Calculated properties

Formula & Symmetry & Functional & Remark & Result \\
\hline
Ni$_2$MnO$_5$B & P2$_1$/m & r²SCAN+U & - & maximum spin polarization of the current over all directions 0.00 %; largest altermagnetic band splitting 0.00 eV; average altermagnetic (AM) splitting of opposite-spin bands 0.000 eV; E(lowest non-altermagnetic order) − E(lowest altermagnetic order) -4.9 meV per magnetic atom \\
CuBa$_2$O$_3$ & Immm & r²SCAN+U & not an altermagnet & maximum spin polarization of the current over all directions 0.00 %; largest altermagnetic band splitting 0.00 eV; average altermagnetic (AM) splitting of opposite-spin bands 0.000 eV \\